Within r2SCAN, monoclinic Eu3NaO16S4 [Pm] is found to have a formation energy from the elements of -2.3 eV/atom.

triclinic Cu2Ni5Zn4 [P-1] was studied in r2SCAN, where its formation energy from the elements equals -0.1 eV/atom.

Within r2SCAN, tetragonal BaGaInPd2 [P4/nmm] is found to have a formation energy from the elements of -0.7 eV/atom.

Within r2SCAN, cubic AuCV3 [Pm-3m] is found to have a formation energy from the elements of -0.4 eV/atom.

Within r2SCAN, CeZnTl [P63/mmc] is found to have a formation energy from the elements of -0.4 eV/atom.

rhombohedral PuTe2Tl [R-3m] was studied in r2SCAN+rVV10, where its formation energy from the elements equals -1.0 eV/atom.

Within r2SCAN, orthorhombic S3SrU [Pnma] is found to have a formation energy from the elements of -2.1 eV/atom.

trigonal Br8Mn2RbTl [P-3] was studied in r2SCAN+U+rVV10, where its formation energy from the elements equals -1.1 eV/atom.

Within r2SCAN+rVV10, monoclinic C14H19NO [Pc] is found to have a formation energy from the elements of -0.1 eV/atom.

Within r2SCAN, monoclinic Au2La3Sn4 [C2/m] is found to have a formation energy from the elements of -0.9 eV/atom.

Within r2SCAN, rhombohedral BaNb2O11P2 [R-3m] is found to have a formation energy from the elements of -2.8 eV/atom.

Within r2SCAN+rVV10, monoclinic C3H8Cl4N2O2W [P2_1/c] is found to have a formation energy from the elements of -0.7 eV/atom.

Within r2SCAN, tetragonal MgRuSi4 [I4/mcm] is found to have a formation energy from the elements of -0.2 eV/atom.

cubic CoFe4Ta [F-43m] was studied in r2SCAN, where its formation energy from the elements equals 0.0 eV/atom.

Within r2SCAN+rVV10, monoclinic HgI2InRb [C2/m] is found to have a formation energy from the elements of -0.8 eV/atom.

Within r2SCAN, trigonal GdO6SbTi [P312] is found to have a formation energy from the elements of -2.8 eV/atom.